Calculated properties

## the aqueous cleavage of the Si-O bond of SiF3-OZr(OH)3 (a cluster model of a silicate of Zr) by OH⁻, 3 further explicit waters, etchant at 1 mol/L, associative path
r2SCAN-D4/SMD//B3LYP-D4 results
remark: this method missed its lab check; the change with temperature is unreliable; the metal has fewer neighbors than in many solids, so may react far more easily than its film; the metal may hold too few waters; forms with a further bridge, which can be much lower, were left out
log10 of the Eyring rate per bond in s⁻¹ (80 °C, 1 mol/L of etchant): 6.5

## aqueous cleavage of the Si-O bond of Si(OH)3-OC(O)CH3 (a cluster model of deposited SiO2) by water (helped by H3PO4), 3 further explicit waters, etchant at 1 mol/L, associative path
ωB97M-V/C-PCM//B3LYP-D4 results
remark: this method missed its lab check; the change with temperature is unreliable
log10 of the Eyring rate per bond in s⁻¹ (80 °C, 1 mol/L of etchant): 3.4
log10 of the Eyring rate per bond in s⁻¹ (160 °C, 1 mol/L of etchant): 3.0

## Ge-Ge bond oxidation by HO2⁻ in water (Ge cluster model GeH2(GeH3)-GeH3), no further explicit waters, etchant at 1 mol/L, one-step oxidation
ωB97M-V/C-PCM//B3LYP-D4 results
remark: this method missed its lab check; the change with temperature is unreliable; with so few waters the barrier may be far off; ωB97M-V's barriers for Ge and SiGe are far above those from measured etch rates
log10 of the Eyring rate per bond in s⁻¹ (80 °C, 1 mol/L of etchant): 3.7

## H2O2/NH3 oxidation of the Ge-Ge bond in GeH2(OH)-GeH3, a cluster model of germanium, in water, 3 further explicit waters, etchant at 1 mol/L, its parts already together, one-step oxidation
LC-ωPBE-D3(BJ)/SMD//B3LYP-D4 results
remark: this method missed its lab check; the change with temperature is unreliable; ωB97M-V's barriers for Ge and SiGe are far above those from measured etch rates
log10 of the Eyring rate per bond in s⁻¹ (80 °C, 1 mol/L of preassociated etchant): -9.3

## Ge–H bond scission by NH2O⁻(aq) in the Ge(GeH3)3-H cluster model of germanium, 3 further explicit waters, etchant at 1 mol/L, direct path with no adduct
r2SCAN-D4/SMD//B3LYP-D4 results
remark: this method missed its lab check; the change with temperature is unreliable; ωB97M-V's barriers for Ge and SiGe are far above those from measured etch rates
log10 of the Eyring rate per bond in s⁻¹ (80 °C, 1 mol/L of etchant): -5.0

## Ga–O bond cleavage in Ga(OH)2(H2O)-OGa(OH)2(H2O) (Ga2O3 cluster model) by acetic acid in aqueous solution, 3 further explicit waters, etchant at 1 mol/L, a path on which the metal first binds the new group
PBE0-D3(BJ)/SMD//B3LYP-D4 results
remark: this method missed its lab check; the metal has fewer neighbors than in many solids, so may react far more easily than its film; the metal may hold too few waters; ωB97M-V's barriers on metals are below measured ones; forms with a further bridge, which can be much lower, were left out
log10 of the Eyring rate per bond in s⁻¹ (25 °C, 1 mol/L of etchant): 6.2

## the aqueous cleavage of the Si-O bond of Si(OH)F2-OSi(OH)3 (a cluster model of SiO2) by HF with H3PO4, 3 further explicit waters, etchant at 1 mol/L, its parts already together, associative path
r2SCAN-D4/SMD//B3LYP-D4 results
remark: this method missed its lab check; the change with temperature is unreliable
log10 of the Eyring rate per bond in s⁻¹ (80 °C, 1 mol/L of preassociated etchant): 7.1
log10 of the Eyring rate per bond in s⁻¹ (160 °C, 1 mol/L of preassociated etchant): 6.0

## Si–O bond cleavage in Si(OH)F2-OSiH3 (a cluster model of SiO2) by OH⁻ in aqueous solution, 6 further explicit waters, etchant at 1 mol/L, associative path
ωB97M-V/C-PCM//B3LYP-D4 results
remark: this method missed its lab check; the change with temperature is unreliable
log10 of the Eyring rate per bond in s⁻¹ (80 °C, 1 mol/L of etchant): 3.8

## Ge–Ge bond cleavage by water in the Ge cluster model Ge(GeH3)(OH)2-GeH3 in the aqueous phase, 6 further explicit waters, in pure water, direct path with no adduct
r2SCAN-D4/SMD//B3LYP-D4 results
remark: this method missed its lab check; the change with temperature is unreliable; ωB97M-V's barriers for Ge and SiGe are far above those from measured etch rates
log10 of the Eyring rate per bond in s⁻¹ (80 °C, in pure water): -5.9
log10 of the Eyring rate per bond in s⁻¹ (160 °C, in pure water): -4.3

## water attack on Si(OH)3-OH with Si–O bond rupture under aqueous conditions, no further explicit waters, etchant at 1 mol/L, associative path
LC-ωPBE-D3(BJ)/SMD//B3LYP-D4 results
remark: this method missed its lab check; the change with temperature is unreliable
log10 of the Eyring rate per bond in s⁻¹ (80 °C, in pure water): -8.6
log10 of the Eyring rate per bond in s⁻¹ (160 °C, in pure water): -5.6

## NH3-promoted Si–N hydrolysis of the silicon nitride model cluster Si(NHSiH3)2(NH2)-NH2 in water, 3 further explicit waters, etchant at 1 mol/L, associative path
r2SCAN-D4/SMD//B3LYP-D4 results
remark: this method missed its lab check; the change with temperature is unreliable; ωB97M-V's Si-N barriers are far below those from measured etch rates
log10 of the Eyring rate per bond in s⁻¹ (80 °C, 1 mol/L of etchant): 2.9

## the aqueous oxidation of the Si-C bond of SiF3-CH2SiH3 (a cluster model of SiC or SiCO) by HO2⁻, 3 further explicit waters, etchant at 1 mol/L, multistep oxidation
LC-ωPBE-D3(BJ)/SMD//B3LYP-D4 results
remark: this method missed its lab check; the change with temperature is unreliable
log10 of the Eyring rate per bond in s⁻¹ (80 °C, 1 mol/L of etchant): -10.0

## wet chemical oxidation of the Si-Si bond in silicon (cluster model SiH(SiH3)2-SiH3) by aqueous HO2⁻, 2 further explicit waters, etchant at 1 mol/L, multistep oxidation
DLPNO-CCSD(T)/CBS//B3LYP-D4 plus ωB97M-V/SMD solvation results
remark: this method missed its lab check; the change with temperature is unreliable
log10 of the Eyring rate per bond in s⁻¹ (80 °C, 1 mol/L of etchant): 4.4

## aqueous cleavage of the Si-O bond of Si(OH)3-OPO(OH)2 (a cluster model of phosphosilicate glass) by two HF, 3 further explicit waters, etchant at 1 mol/L, its parts already together, associative path
ωB97M-V/C-PCM//B3LYP-D4 results
remark: this method missed its lab check; the change with temperature is unreliable
log10 of the Eyring rate per bond in s⁻¹ (80 °C, 1 mol/L of preassociated etchant): 6.0

## aqueous cleavage of the Si-Si bond of SiF3-SiH2CH3 (a cluster model of carbon-doped silicon) by water, 3 further explicit waters, in pure water, associative path
r2SCAN-D4/SMD//B3LYP-D4 results
remark: this method missed its lab check; the change with temperature is unreliable; a lower path may exist
log10 of the Eyring rate per bond in s⁻¹ (80 °C, in pure water): -4.9
log10 of the Eyring rate per bond in s⁻¹ (160 °C, in pure water): -3.2

## Si–Ge bond cleavage in Si(GeH3)3-GeH3 (a cluster model of SiGe) by NH2O⁻ in aqueous solution, 3 further explicit waters, etchant at 1 mol/L, associative path
r2SCAN-D4/SMD//B3LYP-D4 results
remark: this method missed its lab check; the change with temperature is unreliable; ωB97M-V's barriers for Ge and SiGe are far above those from measured etch rates
log10 of the Eyring rate per bond in s⁻¹ (80 °C, 1 mol/L of etchant): 1.1